formula; space group; case; theory; remark; result; expt.
diamond-cubic Ge; Fd-3m; (001) surface, 5.7 Å film, hydrogen-capped; PBE; -; CBM depth below vacuum 3.24 eV; -
ε-ZrH2; I4/mmm; neutral H interstitial, 24-atom cell; r2SCAN; -; N(E) within ~0.4 eV of EF 0.238 states/eV per atom; -
BiGe₂SbTe₅; Cm; (010) surface, 12.3 Å thick film; PBEsol; doubtful: it includes the strain energy of another functional's geometry; γ_surf 0.25 J/m²; -
MoSe₂Te₂W; P6̄m2; point defect P_Se, 1 in every 8 substituted; rev-vdW-DF2; -; "lattice parameter a 3.423 Å; lattice parameter c 13.31 Å; mean distance between the dopant and its 3 nearest neighbours 2.439 Å; relative change in mean atomic volume -1.484 %"; -
MoSSe₃W; P3m1; point defect S_Mo×, 24 atoms per supercell; PBE+D3(BJ); -; "average outward breathing displacement of the defect's nearest neighbours 0.088 Å; largest displacement magnitude among host-lattice atoms 0.130 Å"; -
GeSi₅; I4̄m2; point defect Al_Si (site 2 of 3), 1 in every 25 substituted; LDA; -; "computed widest gap in the density of states around EF 0.486 eV; computed gap between the highest occupied and lowest unoccupied levels 0.000 eV"; -
SnSi5C6; P3m1; neutral C vacancy (site 3 of 6), 48-atom cell; PBE+D3; doubtful: the moment doesn't fit the electron count, so bands are partly filled on this k-mesh; "total magnetization of the cell 1.124 μB; largest local magnetic moment (spin contribution) 0.185 μB"; -
magnesium lanthanum tantalum oxide (Mg₂LaTaO₆); R3̄; (112̄0) surface, 5.6 Å thick film; RPBE; -; computed band-gap energy 3.69 eV; -
Ti4PtNi3Si4; Pm; neutral Si vacancy (site 1 of 4), 24-atom cell; PBEsol; -; N(E) within ~0.4 eV of EF 0.682 states/eV per atom; -
strontium copper oxide (SrCu₂O₃); Pmmn; (100) surface, 7.9 Å thick film; PBEsol; -; ionization energy 4.33 eV; -
GaBAs2; R3m; (11-20) surface, 3.7 Å film; PBE; -; ionization energy 5.46 eV; -
Ni2TlS2; -; (101) film, about 7 Å thick, with Te for the outermost S; LDA; -; N(E) within ~0.2 eV of EF 1.010 states/eV per atom; -
cesium aluminum bromide (CsAlBr₄); Pnma; point defect Brᵢ×, 24 atoms per supercell; r²SCAN+D3(BJ); -; "total magnetization of the cell 1 μB; largest local magnetic moment (spin contribution) 0.468 μB"; -
Bi2O2Te; I4/mmm; -; r2SCAN; doubtful: the gap is so narrow that the bands may be crossed or inverted; computed lowest direct band-gap energy E_dir 1.417 eV; -
lead bismuth selenide (PbBi₂Se₄); R3̄m; nanosheet, 2L; HSE06; -; computed band-gap energy 0.94 eV; bulk PbBi2Se4 (R-3m): band gap = 0.32 eV
hexagonal La₂O₃; -; (0001) surface, 18.6 Å thick film; revPBE; -; CBM depth below vacuum 1.46 eV; La2O3 (P-3m1): electron affinity = 1.9 eV